Calculations on Mo on In's site in bixbyite In2O3 in Ia-3 (charge +1, spin 1, on the In site with 6 O at a mean 2.19 Å, about C2 symmetry, nucleus: In with 6 O at 2.13 to 2.28 Å, 3.85 Å from the atom with the most spin, mean of 2 alike) with r2SCAN on HSE06 geometries yield a quadrupole coupling eQVzz/h of ¹¹⁵In of 171 MHz and a net spin on the atom (in its Voronoi cell) of 0.003 electrons.